DFT results

* adsorbed CH3O on Ru(10-15) bearing 0.6 preadsorbed 4-isopropyltoluene (p-cymene) molecules per nm², 1.69 nm² cell, cymene: p-cymene: rev-vdW-DF2 (remark: the search may have missed a lower arrangement of the layer) net Bader charge of the adsorbate -0.51 e, ΔWF on adsorption -0.03 eV, highest unscaled harmonic adsorbate frequency ω_max 2964 cm^-1
* NH3 adsorbed on Mo(110) precovered with 6.2 I per nm², 1.12 nm² cell: rev-vdW-DF2 net Bader charge of the adsorbate 0.03 e, ΔWF on adsorption -0.21 eV, highest unscaled harmonic adsorbate frequency ω_max 3398 cm^-1